monoclinic HfO2 (space group P21/c), Al on Hf's site next to In on Hf's site, charge -1, spin 1/2, about C1 symmetry by DD-PBE0 on HSE06 geometries (remark: this charge is never the stable one) → N↑ − N↓ summed over all Al atoms -0.01 electrons, N↑ − N↓ summed over all Hf atoms -0.02 electrons, N↑ − N↓ summed over all In atoms 0.01 electrons, N↑ − N↓ summed over all O atoms 1.02 electrons
HfO2/SiO2 gate stack on Si0.5Ge0.5(001) biaxially strained to Si, Si atom (bonded to 4 Si at 2.35 to 2.37 Å; 2.8 Å from the defect's centre; 7.4 Å into the Si0.5Ge0.5 from the Si0.5Ge0.5/SiO2 interface at the channel's upper face) at interstitial H (charge -1; 7.2 Å into the Si0.5Ge0.5 from the Si0.5Ge0.5/SiO2 interface at the channel's upper face) in a stack by HSE06 ΔSCF (remark: atoms' shifts narrowly missed their lab check; one small model of the interface; the alloy is an ordered stand-in; the frozen core made Si's shifts 12% too large in test molecules) → Si 2p chemical shift relative to the same atom in the absence of the defect -0.29 eV